Calculated properties

Within ωB97X-D3(BJ), the reactant complex of the gas-phase ligand exchange Ru(CH3)Cp(CO)2 + Zn(C2H5)2 → Ru(C2H5)Cp(CO)2 + Zn(C2H5)(CH3) (singlet spin state) is found to have an entropy relative to the separated reactants at 298 K and 1 bar of -184.7 J/(mol K) and a sum of Hirshfeld atomic charges Σq over the fragment from reactant 1 of 0.13 e.
an intermediate of the gas-phase ligand exchange YCp3 + Al(CH3)3 → Y(CH3)Cp2 + Al(CH3)2Cp (singlet, with both the reactant and the product bonds) was studied in ωB97X-D3(BJ), where its entropy relative to the separated reactants at 298 K and 1 bar equals -189.7 J/(mol K) and its sum of Hirshfeld atomic charges Σq over the fragment from reactant 1 equals 0.13 e.
the reactant complex of the gas-phase silylation Ti(N(CH3)2)4 + SiH2Cl2 → Ti(N(CH3)2)3(SiHCl2) + HN(CH3)2 (singlet spin state) was studied in ωB97X-D3(BJ), where its entropy relative to the separated reactants at 298 K and 1 bar equals -203.5 J/(mol K), its r(Ti–Cl) for the extra bond linking the two reactants equals 2.73 Å, its Ti–Cl Mayer BO (additional inter-reactant bond) equals 0.36, its r(N–Si) for the extra bond linking the two reactants equals 1.97 Å, its N–Si Mayer BO (additional inter-reactant bond) equals 0.61 and its sum of Hirshfeld atomic charges Σq over the fragment from reactant 1 equals 0.21 e.
the reactant complex of the gas-phase abstraction Rh(EtCp)(chd) + Br → Rh(cyclo[C(CH2CH2)CHCHCHCH])(chd) + HBr (doublet; chd: 1,3-cyclohexadiene) was studied in ωB97X-D3(BJ), where its entropy relative to the separated reactants at 298 K and 1 bar equals -122.4 J/(mol K), its r(Rh–Br) for the extra bond linking the two reactants equals 2.63 Å, its Rh–Br Mayer BO (additional inter-reactant bond) equals 0.66, its sum of Hirshfeld atomic charges Σq over the fragment from reactant 1 equals 0.37 e and its sum of atomic spin populations over the first reactant equals 0.84.
Within ωB97X-D3(BJ), the reactant complex of the gas-phase abstraction Cu(P(CH3)3)(acac) + O → Cu(P(CH2)(CH3)2)(acac) + OH (triplet; acac: acetylacetonate) is found to have an entropy relative to the separated reactants at 298 K and 1 bar of -119.2 J/(mol K), a r(Cu–O) for the extra bond linking the two reactants of 1.83 Å, a Cu–O Mayer BO (additional inter-reactant bond) of 0.86, a sum of Hirshfeld atomic charges Σq over the fragment from reactant 1 of 0.40 e and a sum of atomic spin populations over the first reactant of 0.91.
the reactant adduct in the vapor-phase protolysis step Hf(NH$_2$)I$_3$ + NH$_3$ → Hf(NH$_2$)$_2$I$_2$ + HI (singlet spin state) was studied in ωB97X-D3(BJ), where its entropy relative to the separated reactants at 298 K and 1 bar equals -168.1 J/(mol K) and its sum of Hirshfeld atomic charges Σq over the fragment from reactant 1 equals -0.25 e.
Within ωB97X-D3(BJ), the reactant complex of the gas-phase abstraction Ru(C2H5)Cp(CO)2 + Br → Ru(CH3CH)Cp(CO)2 + HBr (spin doublet) is found to have an entropy relative to the separated reactants at 298 K and 1 bar of -125.2 J/(mol K), a r(Ru–Br) for the extra bond linking the two reactants of 2.92 Å, a Ru–Br Mayer BO (additional inter-reactant bond) of 0.55, a sum of Hirshfeld atomic charges Σq over the fragment from reactant 1 of 0.34 e and a sum of atomic spin populations over the first reactant of 0.59.
Within ωB97X-D3(BJ), an intermediate of the gas-phase ligand exchange PtH(CH3)(cod) + AlH3 → PtH2(cod) + AlH2(CH3) (singlet, with both the old and the new bonds; cod: 1,5-cyclooctadiene) is found to have an entropy relative to the separated reactants at 298 K and 1 bar of -160.7 J/(mol K), a r(Pt–Al) for the extra bond linking the two reactants of 2.48 Å, a Pt–Al Mayer BO (additional inter-reactant bond) of 0.44 and a sum of Hirshfeld atomic charges Σq over the fragment from reactant 1 of 0.21 e.
Within ωB97X-D3(BJ), the reactant complex of the gas-phase oxidative addition Rh(hfac)(CO) + CH3CH2I → Rh(C2H5)(hfac)I(CO) (singlet; hfac: hexafluoroacetylacetonate) is found to have an entropy relative to the separated reactants at 298 K and 1 bar of -168.1 J/(mol K) and a sum of Hirshfeld atomic charges Σq over the fragment from reactant 1 of -0.25 e.
Within ωB97X-D3(BJ), the product-side complex on the gas-phase silylation pathway from Al(CH$_3$)$_2$Cl + Si$_2$Cl$_6$ to Al(SiCl$_3$)(CH$_3$)Cl + SiCl$_3$CH$_3$ (singlet spin state) is found to have an entropy relative to the separated reactants at 298 K and 1 bar of -172.7 J/(mol K), a r(Al–Cl) for the extra bond linking the two reactants of 2.50 Å, an Al–Cl Mayer BO (additional inter-reactant bond) of 0.38 and a sum of Hirshfeld atomic charges Σq over the fragment from reactant 1 of -0.06 e.
the product complex of the gas-phase ligand exchange Sb(N(CH3)2)3 + AlCl3 → Sb(N(CH3)2)2Cl + Al(N(CH3)2)Cl2 (singlet spin state) was studied in ωB97X-D3(BJ), where its entropy relative to the separated reactants at 298 K and 1 bar equals -203.2 J/(mol K), its r(N–Al) for the extra bond linking the two reactants equals 1.94 Å, its N–Al Mayer BO (additional inter-reactant bond) equals 0.68 and its sum of Hirshfeld atomic charges Σq over the fragment from reactant 1 equals 0.32 e.
the product-side complex in the gas-phase protolytic ligand exchange YCl$_3$ + HI → YCl$_2$I + HCl (singlet spin state) was studied in ωB97X-D3(BJ), where its entropy relative to the separated reactants at 298 K and 1 bar equals -124.0 J/(mol K) and its sum of Hirshfeld atomic charges Σq over the fragment from reactant 1 equals 0.08 e.